First-principles data

Within r2SCAN+rVV10, Cs3As2 [C2/c] is found to have a states at the Fermi level per eV per atom of its element (As 4s) of 0.001 and a states at the Fermi level per eV per atom of its element (As 4p) of 0.98.

Within r2SCAN+rVV10, BaZr3Se6 [P2_1/m] is found to have a states at the Fermi level per eV per atom of its element (Ba 5d) of 0.10, a states at the Fermi level per eV per atom of its element (Zr 4d) of 0.77 and a states at the Fermi level per eV per atom of its element (Se 4p) of 0.063.

Within DFT-r2SCAN, Ti6N5 [C2/m] is found to have a states at the Fermi level per eV per atom of its element (Ti 3d) of 0.72 and a states at the Fermi level per eV per atom of its element (N 2p) of 0.083.

Within r2SCAN+rVV10, TaOsTe4 [Pmn2_1] is found to have a states at the Fermi level per eV per atom of its element (Os 5d) of 0.61, a states at the Fermi level per eV per atom of its element (Ta 5d) of 0.33, a states at the Fermi level per eV per atom of its element (Te 5s) of 0.008 and a states at the Fermi level per eV per atom of its element (Te 5p) of 0.27.

Within DFT-r2SCAN, Au5GaBi [P4/mmm] is found to have a states at the Fermi level per eV per atom of its element (Au 5d) of 0.11, a states at the Fermi level per eV per atom of its element (Ga 4s) of 0.15, a states at the Fermi level per eV per atom of its element (Ga 4p) of 0.43, a states at the Fermi level per eV per atom of its element (Bi 6s) of 0.022 and a states at the Fermi level per eV per atom of its element (Bi 6p) of 0.66.

Within DFT-r2SCAN, Ba3Ga2Ge4 [C2/m] is found to have a states at the Fermi level per eV per atom of its element (Ba 5d) of 0.65, a states at the Fermi level per eV per atom of its element (Ga 4s) of 0.044, a states at the Fermi level per eV per atom of its element (Ga 4p) of 0.42, a states at the Fermi level per eV per atom of its element (Ge 4s) of 0.033 and a states at the Fermi level per eV per atom of its element (Ge 4p) of 0.26.

Within DFT-r2SCAN, Ba6AuGa2N [P2_1/c] is found to have a states at the Fermi level per eV per atom of its element (Ba 5d) of 0.32, a states at the Fermi level per eV per atom of its element (Au 5d) of 0.016, a states at the Fermi level per eV per atom of its element (Ga 4s) of 0.012, a states at the Fermi level per eV per atom of its element (Ga 4p) of 0.75 and a states at the Fermi level per eV per atom of its element (N 2p) of 0.065.

Nb2BeGe [P2_1/m] was studied in DFT-r2SCAN, where its states at the Fermi level per eV per atom of its element (Nb 4d) equals 0.39, its states at the Fermi level per eV per atom of its element (Ge 4s) equals 0.003 and its states at the Fermi level per eV per atom of its element (Ge 4p) equals 0.038.

Within DFT-r2SCAN, Sc4RuCu [P4/mmm] is found to have a states at the Fermi level per eV per atom of its element (Sc 3d) of 0.60, a states at the Fermi level per eV per atom of its element (Ru 4d) of 0.10 and a states at the Fermi level per eV per atom of its element (Cu 3d) of 0.16.

Within DFT-r2SCAN, Pd6Zn2B [Fm-3m] is found to have a states at the Fermi level per eV per atom of its element (Pd 4d) of 0.18, a states at the Fermi level per eV per atom of its element (Zn 3d) of 0.011 and a states at the Fermi level per eV per atom of its element (B 2p) of 0.17.

YMg4Au [P-62m] was studied in DFT-r2SCAN, where its states at the Fermi level per eV per atom of its element (Y 4d) equals 1.74 and its states at the Fermi level per eV per atom of its element (Au 5d) equals 0.063.

Within DFT-r2SCAN, Au2RhIn [P4/mmm] is found to have a states at the Fermi level per eV per atom of its element (Au 5d) of 0.044, a states at the Fermi level per eV per atom of its element (Rh 4d) of 0.39, a states at the Fermi level per eV per atom of its element (In 5s) of 0.078 and a states at the Fermi level per eV per atom of its element (In 5p) of 0.17.

Within DFT-r2SCAN, YCuGe [P6_3/mmc] is found to have a states at the Fermi level per eV per atom of its element (Y 4d) of 0.62, a states at the Fermi level per eV per atom of its element (Cu 3d) of 0.066, a states at the Fermi level per eV per atom of its element (Ge 4s) of 0.004 and a states at the Fermi level per eV per atom of its element (Ge 4p) of 0.13.

Within DFT-r2SCAN, Mg3RuRh2Ga3 [P-62m] is found to have a states at the Fermi level per eV per atom of its element (Ru 4d) of 0.61, a states at the Fermi level per eV per atom of its element (Rh 4d) of 0.38, a states at the Fermi level per eV per atom of its element (Ga 4s) of 0.070 and a states at the Fermi level per eV per atom of its element (Ga 4p) of 0.40.

Within DFT-r2SCAN, Sr3Rh2Zn2 [Pbcm] is found to have a states at the Fermi level per eV per atom of its element (Sr 4d) of 0.40, a states at the Fermi level per eV per atom of its element (Rh 4d) of 0.39 and a states at the Fermi level per eV per atom of its element (Zn 3d) of 0.009.

CaYMg14 [P4/mmm] was studied in DFT-r2SCAN, where its states at the Fermi level per eV per atom of its element (Ca 3d) equals 0.76 and its states at the Fermi level per eV per atom of its element (Y 4d) equals 1.17.

Ir2B [P6_3/mmc] was studied in DFT-r2SCAN, where its states at the Fermi level per eV per atom of its element (Ir 5d) equals 0.80 and its states at the Fermi level per eV per atom of its element (B 2p) equals 0.10.

Within DFT-r2SCAN, BaMgAgGe2 [I-4m2] is found to have a states at the Fermi level per eV per atom of its element (Ba 5d) of 0.24, a states at the Fermi level per eV per atom of its element (Ag 4d) of 0.064, a states at the Fermi level per eV per atom of its element (Ge 4s) of 0.020 and a states at the Fermi level per eV per atom of its element (Ge 4p) of 0.42.

Ti3Au4Al2 [P-3m1] was studied in DFT-r2SCAN, where its states at the Fermi level per eV per atom of its element (Ti 3d) equals 0.89, its states at the Fermi level per eV per atom of its element (Au 5d) equals 0.089 and its states at the Fermi level per eV per atom of its element (Al 3p) equals 0.19.

Cr4ZnGeN2 [P-6m2] was studied in DFT-r2SCAN, where its states at the Fermi level per eV per atom of its element (Cr 3d) equals 0.81, its states at the Fermi level per eV per atom of its element (Zn 3d) equals 0.009, its states at the Fermi level per eV per atom of its element (Ge 4s) equals 0.050, its states at the Fermi level per eV per atom of its element (Ge 4p) equals 0.36 and its states at the Fermi level per eV per atom of its element (N 2p) equals 0.13.

LaAu4Ge2 [Cmmm] was studied in DFT-r2SCAN, where its states at the Fermi level per eV per atom of its element (La 5d) equals 0.41, its states at the Fermi level per eV per atom of its element (La 4f) equals 0.11, its states at the Fermi level per eV per atom of its element (Au 5d) equals 0.077, its states at the Fermi level per eV per atom of its element (Ge 4s) equals 0.062 and its states at the Fermi level per eV per atom of its element (Ge 4p) equals 0.26.

Within DFT-r2SCAN, Sc4Ru2CuGa [R-3m] is found to have a states at the Fermi level per eV per atom of its element (Sc 3d) of 0.46, a states at the Fermi level per eV per atom of its element (Ru 4d) of 0.40, a states at the Fermi level per eV per atom of its element (Cu 3d) of 0.19, a states at the Fermi level per eV per atom of its element (Ga 4s) of 0.060 and a states at the Fermi level per eV per atom of its element (Ga 4p) of 0.55.

Within DFT-r2SCAN, Mg3SnN [Pm-3m] is found to have a states at the Fermi level per eV per atom of its element (Sn 5s) of 0.025, a states at the Fermi level per eV per atom of its element (Sn 5p) of 2.18 and a states at the Fermi level per eV per atom of its element (N 2p) of 0.46.

Within DFT-r2SCAN, Sr5Pd2 [C2/c] is found to have a states at the Fermi level per eV per atom of its element (Sr 4d) of 0.53 and a states at the Fermi level per eV per atom of its element (Pd 4d) of 0.070.

SrCaCuTe3 [Cmcm] was studied in r2SCAN+rVV10, where its states at the Fermi level per eV per atom of its element (Sr 4d) equals 0.12, its states at the Fermi level per eV per atom of its element (Ca 3d) equals 0.14, its states at the Fermi level per eV per atom of its element (Cu 3d) equals 0.56, its states at the Fermi level per eV per atom of its element (Te 5s) equals 0.006 and its states at the Fermi level per eV per atom of its element (Te 5p) equals 0.77.

MgNi2RhC [P4/mmm] was studied in DFT-r2SCAN, where its states at the Fermi level per eV per atom of its element (Ni 3d) equals 0.75, its states at the Fermi level per eV per atom of its element (Rh 4d) equals 0.54 and its states at the Fermi level per eV per atom of its element (C 2p) equals 0.44.

ScZr3Ni2 [Pmc2_1] was studied in DFT-r2SCAN, where its states at the Fermi level per eV per atom of its element (Sc 3d) equals 0.63, its states at the Fermi level per eV per atom of its element (Zr 4d) equals 0.84 and its states at the Fermi level per eV per atom of its element (Ni 3d) equals 0.33.

Within DFT-r2SCAN, TiIrGe [Ima2] is found to have a states at the Fermi level per eV per atom of its element (Ti 3d) of 1.13, a states at the Fermi level per eV per atom of its element (Ir 5d) of 0.62, a states at the Fermi level per eV per atom of its element (Ge 4s) of 0.022 and a states at the Fermi level per eV per atom of its element (Ge 4p) of 0.15.

CaLaMgAl [F-43m] was studied in DFT-r2SCAN, where its states at the Fermi level per eV per atom of its element (Ca 3d) equals 0.41, its states at the Fermi level per eV per atom of its element (La 5d) equals 0.74, its states at the Fermi level per eV per atom of its element (La 4f) equals 0.082 and its states at the Fermi level per eV per atom of its element (Al 3p) equals 0.14.

Within DFT-r2SCAN, CaLa3Y3 [P-1] is found to have a states at the Fermi level per eV per atom of its element (Ca 3d) of 0.45, a states at the Fermi level per eV per atom of its element (La 5d) of 0.99, a states at the Fermi level per eV per atom of its element (La 4f) of 0.11 and a states at the Fermi level per eV per atom of its element (Y 4d) of 1.08.

Within DFT-r2SCAN, VPd9Al2 [P4/mmm] is found to have a states at the Fermi level per eV per atom of its element (V 3d) of 1.13, a states at the Fermi level per eV per atom of its element (Pd 4d) of 0.54 and a states at the Fermi level per eV per atom of its element (Al 3p) of 0.099.

Ba3In4Sn4 [Immm] was studied in DFT-r2SCAN, where its states at the Fermi level per eV per atom of its element (Ba 5d) equals 0.26, its states at the Fermi level per eV per atom of its element (In 5s) equals 0.14, its states at the Fermi level per eV per atom of its element (In 5p) equals 0.23, its states at the Fermi level per eV per atom of its element (Sn 5s) equals 0.064 and its states at the Fermi level per eV per atom of its element (Sn 5p) equals 0.27.